Compound  Symmetry  Method  Result
CaGeP2S6  No. 4  r2SCAN+rVV10  wavenumber of the lowest optical phonon at the Γ point 57 cm⁻¹; highest Γ-point phonon frequency including LO–TO splitting 643 cm⁻¹; minimum eigenvalue of the static dielectric tensor 12.72
HgTaS2  No. 194  r2SCAN, from the optical spectrum  Drude plasma energy ħω_p 3.64 eV
Mn2Co3Ge  No. 166  r²SCAN  atomic volume 12.9 Å^3/atom
YSn3As4  No. 166  r²SCAN  formation enthalpy -0.40 eV per atom